Formula, Space group, Case, Theory, Remark, Electron work function [eV]
La4AgAl, P4/mmm, "(110) surface, 8.2 Å film", r²SCAN, -, 3.1
Co5Pt4, I4/mmm, "(110) surface, 11.1 Å film", HSE06, -, 4.8
monoclinic YSc₅P₆ (yttrium scandium phosphide), "C2/m, monoclinic", "(010) surface, 16.9 Å film", N12, -, 4.0
tetragonal Ti₂Nb₂CN₃ (110) surface, "P4/mmm, tetragonal", 8.6 Å film, SOGGA, -, 3.1
tetragonal intermetallic Zr₂PtGa₂ (100) surface, "P4/mbm, tetragonal", 16.2 Å film, HISS, -, 3.6
hexagonal V₄AuSiC₂ (112̄0) surface, "P6̄m2, hexagonal", 7.3 Å film, r²SCAN, -, 4.1
monoclinic SnSbTe₃, "P2₁/m, monoclinic", "2D sheet, 2 layers", HSE06, -, 5.0
tetragonal SrRuSb₂ (strontium ruthenium antimonide), "P4/nmm, tetragonal", "(100) surface, 8.7 Å film", r2SCAN+D3(BJ)-ATM, -, 3.9
cubic intermetallic MgFeRhPt (110) surface, "F4̄3m, cubic", 4.3 Å film, HISS, "doubtful: the cells may be in different spin or electronic states, so their differences needn't come from the stated change", 4.2
CaNiCN, -, "(100) film, about 9 Å thick (on the ordered crystal's own axes), with Sr for the outermost Ca", HSE06, -, 2.4
tetragonal intermetallic Mg₂Sc₃Cu (110) surface, "P4/mmm, tetragonal", 4.6 Å film, PBEsol, -, 3.4
δ-platinum dibismuthide (001) surface, -, 10.4 Å film, HSE06, -, 4.5